DFT results

When Fe2 Ir1 Os1 Ta4 [R3̄m] (uniaxial strain ε = -3.6% along [0001]) is calculated with PBEsol, the volume is 14.9 Å³/atom.